Simulation summary

GeWO4 (Cmmm), double counting: following, kelvin: 600; r2SCAN+DMFT at 600 K; magnetic ions' share of the states at the poorer edge of the gap by DMFT, taken as 0 if there is no gap or a wide band sets it: 0.00 %
Mg3VO4 (Cmmm), double counting: following, kelvin: 600; r2SCAN+DMFT at 600 K; magnetic ions' share of the states at the poorer edge of the gap by DMFT, taken as 0 if there is no gap or a wide band sets it: 89 %